an adlayer of MeCp on Rh(100), 1.16 nm² cell; optB88-vdW//rev-vdW-DF2 (remark: not checked against measurements; a forced packing, past saturation); mean formation energy per adsorbate (4.3 per nm², against CH4(g) and H2(g)) 5.19 eV
CH2CHCH2 on Ir(100), lateral cell area: 1.19 nm²; rev-vdW-DF2 (remark: a forced packing, past saturation); mean formation energy per adsorbate (6.7 per nm², against CH4(g) and H2(g)) 2.65 eV